Calculated properties

We ran DFT (PBE) on a two-dimensional structure of Ga6Te2SeS3 and found that its energy of mixing from Ga3TeSe2 and Ga3TeS2 as such sheets is 0.757 meV/atom.